When Co5Ni4Cu2Ag [Cm] is calculated with DFT (r2SCAN), the volume is 11.4 Å³/atom.
When TiCoCu2 intermetallic [Fmmm] is calculated with SevenNet-l3i5 (machine-learned potential), the volume is 12.3 Å³/atom.